crystal; space group; method; result
In2KClBr2; I4/mmm, No. 139; r2SCAN; computed E_gap 1.9 eV
La3CoSn; Pm-3m; BLYP; electronic DOS in a window of about ±0.4 eV centered on the Fermi energy 0.710 states/eV per atom